Simulation summary

We ran GGA-PBEsol on the neutral silicon vacancy (VSi) in HfSiTi (Pnma, orthorhombic) (cell size N_atoms = 24) and found that its density of states within about 0.4 eV of the Fermi level is 1.012 states/eV per atom. When the (010) surface of Br2CaH2O2Pb (Cm, monoclinic) (slab thickness = 5.8 Å) is calculated with r²SCAN, the ionization energy is 6.67 eV. When the (10-10) surface of F6RhZn (R-3, rhombohedral) (slab thickness = 5.8 Å) is calculated with GGA-PBEsol, the net magnetic moment is 0.12 μB/atom. When MnFe2PdNi2 (P4/mmm) is calculated with SevenNet-0 (machine-learned potential), the lowest optical phonon at the zone centre (negative if imaginary) is 72.20 cm⁻¹. When the neutral gallium vacancy (VGa) (site 1 of 3) in Al2Ga3N2P3 (Cm, monoclinic) (supercell size: 30 atoms, reference: pure elements) is calculated with LDA (remark: doubtful: it includes the strain energy of another functional's geometry), the formation energy is 3.71 eV. We ran r²SCAN on Cd3Te4Zn (P1, triclinic) (remark: doubtful: it includes the strain energy of another functional's geometry) and found that its formation energy is -0.43 eV/atom. When HfTiPd4 (Cmmm) is calculated with MACE-MPA-0 (machine-learned potential), the transverse speed of sound in a polycrystal is 1.931 km/s and the elastic Debye temperature is 254.6 K. When a gold substitutional on rhodium (AuRh) (11-fold site) in NbRh5Si (P4/mmm, tetragonal) (1/20 substitution) is calculated with r2SCAN+SOC (remark: doubtful: it includes the strain energy of another functional's geometry), the substitution energy is 0.47 eV. We ran r2SCAN+rVV10 on the (10-10) surface of AlCo4W (P-3m1, trigonal) (slab thickness = 12.0 Å) and found that its net magnetic moment is 1.13 μB/atom. We ran HSE on the (110) surface of Al4CuIr3 (P4/mmm, tetragonal) (slab thickness = 8.4 Å) (remark: doubtful: it includes the strain energy of another functional's geometry) and found that its surface energy is 1.94 J/m2. When the (110) surface of RbAlS2 (Ama2) (7.8 Å film) is calculated with N12, the ionization energy is 5.08 eV. We ran optB88-vdW on a neutral aluminum antisite on the arsenic site (AlAs) (site 1 of 5) in Al3As5Ga3N (Pm, monoclinic) (supercell size: 24 atoms, reference: pure elements) (remark: doubtful: it includes the strain energy of another functional's geometry) and found that its formation energy is 2.94 eV. When Ga substituting for Au in WPt6Au (P4/mmm) (1 in 4) is calculated with r2SCAN+SOC (remark: doubtful: it includes the strain energy of another functional's geometry), the substitution energy is -1.49 eV. When a sulfur substitutional on fluorine (SF) in FO3PSr (P21/c, monoclinic) (1/4 substitution) is calculated with SevenNet-0 (machine-learned potential), the substitution energy is 4.90 eV. When a platinum substitutional on iron (PtFe) in L12 Fe3Ga (8.33% Pt doping) is calculated with PBEsol+DMFT, the largest lasting moment of a d shell in the paramagnet is 1.931 μB and the largest instantaneous moment of a d shell is 2.402 μB. When a 2D sheet of AgF12Nb2 (P-1, triclinic) (1 monolayer) is calculated with rVV10, the cleavage energy is 0.24 J/m2. When Re substituting for Ge in Cu2ZnGeTe4 (I-42m) (1 in 5) is calculated with GGA-PBEsol, the substitution energy is 2.72 eV. When the (10-10) surface of RhPdO2 (R-3m) (4.4 Å film) is calculated with HISS, the work function is 6.50 eV. When the (010) surface of Ag3InLa3 (P-1, triclinic) (slab thickness = 11.2 Å) is calculated with r2SCAN+SOC, the density of states within about 0.2 eV of the Fermi level is 1.024 states/eV per atom. We ran SevenNet-0 (machine-learned potential) on the (10-10) surface of Cu2Pt3 (P-3m1, trigonal) (slab thickness = 4.7 Å) and found that its surface energy is 1.88 J/m2. We ran SevenNet-l3i5 (machine-learned potential) on a tungsten substitutional on titanium (WTi) in C5NbTa2Ti2 (R-3m, rhombohedral) (1/8 substitution) and found that its substitution energy is 1.90 eV. We ran GGA-PBEsol on a neutral As-on-In antisite (site 1 of 2) in InGa2N2As (P3m1) (48-atom cell, from the pure elements) (remark: doubtful) and found that its formation energy is 2.34 eV. When Al7Co2GaIr4Rh2 (R-3m, rhombohedral) (well-separated dopants) is calculated with HSE (remark: doubtful: it includes the strain energy of another functional's geometry), the interaction energy of the pair (negative for attraction) is 0.006 eV. When Ba2PdPtS12 (P-1, triclinic) is calculated with r²SCAN, the calculated band gap is 1.38 eV.